Calculated properties

formula; space group; method; density of electronic states g(E) within roughly 0.4 eV on either side of the Fermi level [states/eV per atom]
Ba2Ag4Sn3Ge; P-4m2; DFT-PBEsol; 0.485